SiTe₂ (silicon ditelluride) (I4̄2d) (P = 6 GPa) was studied in HSE, where its calculated smallest valence-to-conduction band gap at the same k-point equals 1.153 eV. Pb₂MgSTeSe (Cm) was studied in HSE, where its calculated smallest valence-to-conduction band gap at the same k-point equals 0.849 eV. GeS₂ (germanium(IV) sulfide) (P2₁/c) (lattice parameters set to SiS₂ values) was studied in HSE06+D3, where its calculated smallest valence-to-conduction band gap at the same k-point equals 3.755 eV and its hole conductivity effective mass (directional harmonic mean) equals 0.740 mₑ. MgPb₃S₄ (C2/m) (-1% biaxial strain parallel to (001)) was studied in TPSSh, where its calculated smallest valence-to-conduction band gap at the same k-point equals 1.843 eV. Al₈PAs₄Sb₃ (R3m) (lattice parameters set to Ga₈PAs₄Sb₃ values) was studied in HSE, where its calculated smallest valence-to-conduction band gap at the same k-point equals 1.238 eV. Within HSE06+D3(BJ), C₄H₁₀S (P1) is found to have a calculated smallest valence-to-conduction band gap at the same k-point of 5.331 eV. LaCoO₃ (lanthanum cobalt oxide) (R3̄c) (+1% biaxial strain parallel to (0001)) was studied in MS2, where its calculated smallest valence-to-conduction band gap at the same k-point equals 1.098 eV. Experimentally, unstrained LaCoO3 (perovskite, R-3c) has a band gap of 0.8 eV (approximate value). Cs2Na3Br5 (C2/m) was studied in r²SCAN, where its calculated smallest valence-to-conduction band gap at the same k-point equals 4.663 eV. Within GW (G₀W₀@r2SCAN), ZrTiSe₂H₂Br₂ (R3m) is found to have a calculated smallest valence-to-conduction band gap at the same k-point of 2.528 eV. HfSe₃ (hafnium triselenide) (P2₁/m) (uniaxially strained by -1% along [100]) was studied in HSE06+D3, where its calculated smallest valence-to-conduction band gap at the same k-point equals 1.351 eV, its ΔE vs. the undeformed cell equals 0.892 meV/atom and its axial stress under uniaxial loading (tensile positive) equals -1.154 GPa. K₅HF₄ (R3̄m) was studied in LDA, where its calculated smallest valence-to-conduction band gap at the same k-point equals 3.985 eV. Within PBEsol+D3(BJ), C5H5FIN (P21/m) is found to have a calculated smallest valence-to-conduction band gap at the same k-point of 1.891 eV.